Computed values

| Compound | Symmetry | System | Method | Remark | Result |
|---|---|---|---|---|---|
| NiAl | Pm-3m | antisite disorder, long-range order parameter 0.51, where 1 is ordered and 0 random | PBEsol | a cell changed shape, which a film might not allow | smallest nearest-neighbour separation between aluminum atoms 2.50 Å; closest Al···Ni contact 2.28 Å; smallest nearest-neighbour separation between nickel atoms 2.30 Å |
| iridium (Ir) | Fm-3m | Al randomly substituted for Ir, 12.0 per 100 lattice sites | PBEsol | - | smallest nearest-neighbour separation between aluminum atoms 2.73 Å; closest Al···Ir contact 2.59 Å; smallest nearest-neighbour separation between iridium atoms 2.65 Å |
| CuAl | C2/m | chemical (antisite) disorder, long-range order parameter 0.90, where 1 is ordered and 0 random | PBEsol | - | smallest nearest-neighbour separation between aluminum atoms 2.51 Å; closest Al···Cu contact 2.32 Å; smallest nearest-neighbour separation between copper atoms 2.38 Å |
| Mo3Al | Pm-3n | randomly placed Al atoms on Mo sites, 12.0 per 100 lattice sites, or 16% of the Mo sites | PBEsol | - | smallest nearest-neighbour separation between aluminum atoms 2.48 Å; closest Al···Mo contact 2.46 Å; smallest nearest-neighbour separation between molybdenum atoms 2.33 Å |
| ZrN | Fm-3m | randomly placed Al atoms on Zr sites, 2.9 per 100 lattice sites, or 6% of the Zr sites | PBEsol | - | smallest nearest-neighbour separation between aluminum atoms 3.04 Å; closest Al···Zr contact 3.12 Å; closest Al···N contact 2.04 Å; smallest nearest-neighbour separation between zirconium atoms 3.17 Å; closest Zr···N contact 2.24 Å; smallest nearest-neighbour separation between nitrogen atoms 2.87 Å |